SiH2I2 adsorbed on Si-terminated MnP-type RhSi(011) (axes b < a < c) precovered with 4.4 PF3 per nm², 1.58 nm² cell by rev-vdW-DF2 -> I-Si bond length within the adsorbate 2.45 Å, Si-H bond length within the adsorbate 1.49 Å